Computed values

We ran DFT (PBEsol) on SrSb2Te (P4/mmm) and found that its volume is 28.6 Å³ per atom.
When NaPtSb (P63mc) is calculated with r²SCAN+rVV10, the volume is 19.7 Å³ per atom.
When ArCl2 (Ibam) is calculated with r²SCAN+D3, the density is 1.76 g/cm³ and the energy above competing phases is 28 meV/atom.
We ran r²SCAN+rVV10 on lithium orthoborate (P63/m) (remark: without LO-TO splitting) and found that its highest zone-center phonon is 1306 cm⁻¹.